1. CaLaPt4In2 in P-6m2, (11-20) surface plane, 4.6 Å slab: DFT-HSE06 WF 3.49 eV
2. La3PdGa3Ge2 in P-62m, (10-10) surface plane, 18.8 Å slab: DFT-r2SCAN WF 2.49 eV
3. orthorhombic CV2, (001) surface plane, 10.0 Å slab: TASK WF 2.57 eV
4. NiSbTe in P213, (001) surface plane, 9.4 Å slab: DFT-r2SCAN WF 4.53 eV
5. Pd6CuAl2 in Fmmm, (100) surface plane, 4.0 Å slab: DFT-r2SCAN WF 5.01 eV
6. Ta5W in P4/mmm, (110) surface plane, 9.2 Å slab: WC WF 4.41 eV
7. RuRh4Pt4, (100)-oriented film, thickness t ≈ 8 Å (ordered-cell indices), Ni substitution at the outermost Pt sites: DFT-r2SCAN WF 4.42 eV
8. CaVB4 in P6/mmm, (11-20) surface plane, 4.5 Å slab: BEEF-vdW WF 3.83 eV
9. IrCu, (110)-oriented film, thickness ≈ 8 Å, indexed as {110} in the underlying tetragonal cell: DFT-HSE06 WF 5.10 eV
10. Pt2CuZn in R-3m, (11-20) surface, 5.5 Å film: DFT-HSE06 WF 4.65 eV
11. FeNi4, (100)-oriented film, t_film ≈ 7 Å, surface ∥ parent {211}_cubic, outermost Ni → Pt: DFT-r2SCAN WF 5.18 eV
12. HgSnBi2 in R-3m, (11-20) surface plane, 6.6 Å slab: DFT-r2SCAN WF 3.99 eV
13. NbNiGe in Pnma, (010) surface, 3.7 Å film: DFT-PBEsol WF 4.49 eV
14. La5Ga2 in C2/c, (001) surface plane, 4.3 Å slab: DFT-HSE06 WF 2.84 eV
15. CoPt2Al4 in R-3m, (0001) surface plane, 20.3 Å slab: OFR2 (remark: doubtful) WF 4.21 eV
16. Hf2TiC2 in C2/m, (001) surface plane, 11.7 Å slab: r2SCAN+rVV10 WF 2.90 eV